Calculated properties

We ran rev-vdW-DF2 on CH3C(C)N/Co(0001) and found that its shortest bond from adsorbate C to surface Co is 1.86 Å, its shortest bond from adsorbate N to surface Co is 1.88 Å, its longest C-C bond length within the adsorbate is 1.49 Å, its C-H bond length within the adsorbate is 1.10 Å and its C-N bond length within the adsorbate is 1.38 Å.

We ran rev-vdW-DF2 on CH3N(C)CH2CH2N(C)CH3(ads) on CoAl(110) with Al/Co termination and found that its shortest bond from adsorbate C to surface Co is 1.85 Å, its shortest bond from adsorbate C to surface Al is 2.26 Å, its longest C-N bond length within the adsorbate is 1.47 Å and its C-C bond length within the adsorbate is 1.57 Å.